{"formula": "CoF11Hf2Na", "sg": "No. 12", "xc": "PBE+U", "lattice constant a [Å]": 9.158, "lattice constant b [Å]": 6.769, "lattice constant c [Å]": 7.783, "β of the conventional cell [°]": 115.8}